Computed values

Crystal  Theory  Result
zinc-blende ZnTe(100) grown on tetragonal KGa₃(112)  r²SCAN+rVV10 with HSE06 band edges  hole barrier from ZnTe into KGa₃ -0.632 eV; electron barrier from KGa₃ into ZnTe 0.883 eV
TiO₂(100) [P4₂/mnm] grown on cubic MgSe₂(100)  r²SCAN+rVV10 with HSE06 band edges  hole barrier from TiO₂ into MgSe₂ -2.34 eV; electron barrier from MgSe₂ into TiO₂ -1.63 eV
hexagonal CdS(101̄0) grown on cubic MgSe₂(100)  r²SCAN+rVV10 with HSE06 band edges  hole barrier from CdS into MgSe₂ -0.530 eV; electron barrier from MgSe₂ into CdS -1.00 eV
tetragonal AgGaS₂(110) grown on orthorhombic InOF(100)  r²SCAN+rVV10 with HSE06 band edges  hole barrier from AgGaS₂ into InOF 2.44 eV; electron barrier from InOF into AgGaS₂ 1.57 eV
zircon-type HfSiO₄(101) grown on rhombohedral MgB₉N(011̄5)  r²SCAN+rVV10 with HSE06 band edges  hole barrier from HfSiO₄ into MgB₉N -2.38 eV; electron barrier from MgB₉N into HfSiO₄ 2.56 eV
hexagonal WS₂(0001) grown on 6H SiC(0001)B  r²SCAN+rVV10 with HSE06 band edges  hole barrier from WS₂ into SiC 0.230 eV; electron barrier from SiC into WS₂ -1.18 eV
cubic SrF₂(111) grown on cubic Mg₂Sn(111)  r²SCAN+rVV10 with HSE06 band edges  hole barrier from SrF₂ into Mg₂Sn -7.53 eV; electron barrier from Mg₂Sn into SrF₂ 1.50 eV
orthorhombic BaSi₂O₅(100) grown on cubic AlP(111)A  r²SCAN+rVV10 with HSE06 band edges  hole barrier from BaSi₂O₅ into AlP -3.66 eV; electron barrier from AlP into BaSi₂O₅ 0.757 eV
Fd-3m Si(100) on P4/nmm BiOCl(001)  r²SCAN+rVV10 with HSE06 band edges  hole barrier from Si into BiOCl 3.36 eV; electron barrier from BiOCl into Si 1.11 eV
Cmce P(010) on Pnma SnSe(100)  r²SCAN+rVV10 with HSE06 band edges  hole barrier from P into SnSe 0.0864 eV; electron barrier from SnSe into P -0.503 eV
Fm-3m SrF2(111) on P63/mmc InSe(0001), fit 2  r²SCAN+rVV10 with HSE06 band edges  hole barrier from SrF₂ into InSe -3.76 eV; electron barrier from InSe into SrF₂ 4.19 eV
cubic SrCl₂(111) grown on rhombohedral CdCl₂(0001)  r²SCAN+rVV10 with HSE06 band edges  hole barrier from SrCl₂ into CdCl₂ 0.906 eV; electron barrier from CdCl₂ into SrCl₂ 2.69 eV
tetragonal BiOBr(001) grown on rhombohedral NaYS₂(101̄4)  r²SCAN+rVV10 with HSE06 band edges  hole barrier from BiOBr into NaYS₂ -2.05 eV; electron barrier from NaYS₂ into BiOBr -2.44 eV
orthorhombic perovskite NaMgF₃(001) grown on orthorhombic YFeO₃(100)  r²SCAN+rVV10 with HSE06 band edges  hole barrier from NaMgF₃ into YFeO₃ -4.01 eV; electron barrier from YFeO₃ into NaMgF₃ 1.97 eV
trigonal MgBr₂(0001) grown on cubic GaAs(110), lattice match 3  r²SCAN+rVV10 with HSE06 band edges  hole barrier from MgBr₂ into GaAs -2.75 eV; electron barrier from GaAs into MgBr₂ 1.41 eV
rhombohedral CdCl₂(0001) grown on fluorite CaF₂(111)  r²SCAN+rVV10 with HSE06 band edges  hole barrier from CdCl₂ into CaF₂ 0.699 eV; electron barrier from CaF₂ into CdCl₂ -3.93 eV